Calculations on the reaction Se-Se + H2O → Se-OH + H-Se of one molecule with one Se-Se bond in non-crystalline As2Se3 (d(Se–Se) = 2.36 Å for a single typical bond, attacked Se: 1 Se, 1 As, leaving Se: 1 Se, 1 As, 108° to the bond) with r2SCAN+rVV10 (remark: not checked against measurements; a learned potential made the glass) yield an E(pre-reaction complex) − E(empty glass) − E(free molecule) of -0.40 eV.